Calculated properties

LaLuO3 perovskite (monodomain P21/m phase under +1% (001) epitaxial strain, pseudocubic axes chosen so that a ≤ b, 0 K, lattice vectors fixed) was studied in PBEsol (remark: not checked against measurements), where its out-of-plane εr between E = −1 and +1 MV/cm equals 27.7, its out-of-plane induced polarization at 1 MV/cm equals 2.36 μC cm⁻² and its out-of-plane energy storage density at 1 MV/cm equals 1.20 J/cm³. Within PBE0-D3(BJ), the gas-phase reaction Hf(NMe2)3(acac) → Hf(NMe2)3 + acac (acac: acetylacetonato) is found to have a smallest Hf-O interatomic distance to the leaving ligand in the reactant of 2.152 Å, a r_max(Hf–O), leaving ligand, reactant of 2.160 Å, a total bond order to the leaving ligand (Wiberg-Mayer analysis) of 0.93, a q_Bader(leaving ligand) in the reactant of -0.73 e and a vertical bond dissociation energy, electronic energy only of 622 kJ/mol. The reaction RuO3(OH)* + H2 → (RuO3(OH)·H2)* (with its H-H bond parted) on AlN(0001), with NH2 on three in four of the top Al atoms and NH3 on the rest, carrying the product of N-H* + RuO4 → N-RuO3(OH)* (1.00 nm² cell) was studied in rev-vdW-DF2//r2SCAN+rVV10 (remark: not checked against measurements; a structure isn't fully relaxed; the polar slab has an unscreened field; the reference surface relaxed to a lower form; the surface rearranged as it relaxed), where its reaction energy from the separated reactants to the adsorbed products, with the surface annealed equals -2.03 eV. Antisite disorder in Mo3Si [Pm-3n] (long-range order parameter 0.75, where 1 is ordered and 0 random, atoms at rest, averaged over directions) was studied in LDA + Kubo-Greenwood on PBEsol geometries (remark: not checked against measurements), where its residual (zero-temperature) resistivity equals 97.2 μΩ·cm. Within ωB97X-D3(BJ), gaseous NiO(OH)⁻ (triplet, anion of: hydroxooxonickel) is found to have a harmonic normal-mode frequency no. 1 of 6 counted from the lowest of 166 1/cm, a harmonic normal-mode frequency no. 2 of 6 counted from the lowest of 174 1/cm, a harmonic normal-mode frequency no. 3 of 6 counted from the lowest of 564 1/cm, a harmonic normal-mode frequency no. 4 of 6 counted from the lowest of 574 1/cm, a harmonic normal-mode frequency no. 5 of 6 counted from the lowest of 898 1/cm and a harmonic normal-mode frequency no. 6 of 6 counted from the lowest of 3906 1/cm. Within HSE06 on r2SCAN geometries, an O atom (bonded to 1 Ga and 3 Zn; 3.12 Å from the defect) at an O vacancy (charge 0; the missing O was bonded to 4 Zn; nearest metals Zn at 1.7 Å, Zn at 1.8 Å, Zn at 2.0 Å, Zn at 2.1 Å and Zn at 2.8 Å) in amorphous In-Ga-Zn-O (In:Ga:Zn = 1:1:4) (remark: such values missed their lab check; a learned potential made the glass) is found to have a ¹⁷O C_Q of 2.21 MHz. Within PBE0-D3(BJ)/SMD//B3LYP-D4, the reaction in which H3PO4 cleaves the Nb–N bond of NbO(OH)2-NHNbO(OH)2, a model fragment of an oxidised niobium nitride surface, in an aqueous medium (alternative path (not the lowest found) with the incoming ligand adding to the metal first, 3 extra explicit waters, 1 M etchant) (remark: this method missed its lab check; the metal has fewer neighbors than in many solids, so may react far more easily than its film; the metal may hold too few waters; ωB97M-V's barriers on metals are below measured ones; forms with a further bridge, which can be much lower, were left out) is found to have an activation free energy at 25 °C (largest rise from the reactants or any earlier minimum) of 34.9 kJ/mol. HfO2:Si (6.25 cat%) in the monoclinic P21/c phase (lattice-matched to the polar phase's (111) plane under 0% biaxial strain, own minimum-energy orientation, cation disorder from a single Hf30Si2O64 SQS) was studied in r2SCAN (remark: not checked against measurements; the monoclinic phase is strongly distorted), where its mean static dielectric constant at fixed strain equals 25.3, its out-of-plane static dielectric constant at constant strain, long axis about 55° and twofold axis about 55° off the film normal, the normal lying in its acute angle equals 20.0, its ⟨ε∞⟩ equals 4.46, its lowest eigenvalue of the clamped static dielectric tensor equals 16.4, its ε2^S (static, ε1^S ≤ ε2^S ≤ ε3^S, principal values) equals 23.9 and its largest principal low-frequency dielectric constant, clamped (fixed strain) equals 35.7. Within DD-PBE0 on HSE06 geometries, the v_O-C_O complex in monoclinic hafnium oxide [P2_1/c] (charge +1, spin 1/2, on the O site with 4 Hf at a mean 2.20 Å and the O site with 3 Hf at a mean 2.08 Å, about C1 symmetry, nucleus: Hf with 6 O at 2.05 to 2.23 Å and 1 C at 2.34 Å, 2.34 Å from the atom with the most spin) (remark: this charge is never the stable one) is found to have a net spin within the atom's Voronoi cell of 0.048 electrons. Within B2GP-PLYP-D3(BJ)//ωB97X-D3(BJ), the gas-phase electron–SiHFCl2 collision process yielding the SiHFCl⁺ fragment ion, a neutral Cl atom and 2 free electrons (remark: not checked against measurements) is found to have a thermochemical threshold Eth(0 K) of 12.80 eV. Within LAK + Boltzmann transport with a constant mean free path, CsCl-type LuCd [Pm-3m] (r2SCAN lattice parameters and atomic positions) (remark: not checked against measurements) is found to have a three-axis average of the transverse orbital MR at a field-mean free path product of 100 T nm of 1.2 %, a three-axis average of the transverse orbital MR at a field-mean free path product of 1000 T nm of 24 %, a longitudinal Lorentz-force magnetoresistance Δρ/ρ0 (three-axis mean, B × mean free path = 100 T nm) of 0.19 % and a longitudinal Lorentz-force magnetoresistance Δρ/ρ0 (three-axis mean, B × mean free path = 1000 T nm) of 3.6 %. Within PBEsol (partly with r2SCAN force constants) + T-matrix and Boltzmann transport, the point defect H_i in α-alumina (N_defect = 1e20 cm^-3, charge state +1, free-carrier scattering omitted) (remark: the same calculation in r2SCAN missed its lab check on dopants that give free carriers; the defect's scattering is probably a little low) is found to have an average inverse relaxation time for phonon-defect scattering at 2 THz (force-constant change ΔK only) of 0.16 ns⁻¹, an average inverse relaxation time for phonon-defect scattering at 3 THz (force-constant change ΔK only) of 0.93 ns⁻¹, an average inverse relaxation time for phonon-defect scattering at 4 THz (force-constant change ΔK only) of 3.6 ns⁻¹, an average inverse relaxation time for phonon-defect scattering at 6 THz (force-constant change ΔK only) of 37 ns⁻¹, an average inverse relaxation time for phonon-defect scattering at 8 THz (force-constant change ΔK only) of 62 ns⁻¹ and an average inverse relaxation time for phonon-defect scattering at 12 THz (force-constant change ΔK only) of 92 ns⁻¹. Within HSE06 (relaxed in HSE06), (O2)_i in a-GaZnO (Ga:Zn = 5:1) (located by a void, where at net charge 0 it sits as triplet molecular O2, one end forming a 2.46 Å Zn–O bond and the other O free of metal bonds, electron chemical potential at the CBM, referred to gaseous O2) (remark: a learned potential made the glass; not checked against measurements, and a related check on crystals missed; without dispersion; one site in one model) is found to have an energy of formation for charge state 0 of 1.71 eV, an energy of formation for charge state -1 of 0.54 eV and an energy of formation for charge state -2 of -0.49 eV. the reaction Al(C2H5)2Br* → Al(C2H5)Br* + C2H5* on Al-terminated Al3Ta(110) was studied in harmonic transition-state theory on rev-vdW-DF2 (remark: this method missed its lab check on barriers; no saddle was found on the path), where its log10 of the forward rate constant in s⁻¹ at 200 °C equals 11.6, its log10 of the forward rate constant in s⁻¹ at 300 °C equals 12.1, its log10 of the forward rate constant in s⁻¹ at 400 °C equals 12.5, its log10 of the reverse reaction rate per site in s⁻¹ at unit coverages and 300 °C equals 13.1 and its log10 of the reaction probability per gas-surface collision at 300 °C equals 0.0. The v_N-C_N complex in c-boron nitride (charge 0, atom: N with 4 B at 1.55 to 1.58 Å, 2.6 Å from the defect) was studied in HSE06 ΔSCF on r2SCAN geometries (remark: such values missed their lab check), where its change in nitrogen 1s binding energy from its perfect-crystal value equals -0.32 eV. the gas-phase dissociative ionization e⁻ + TiMeCl → TiMe + Cl⁺ + 2 e⁻ was studied in ωB97M-V//ωB97X-D3(BJ) (remark: not checked against measurements), where its thermochemical threshold Eth(0 K) equals 17.96 eV.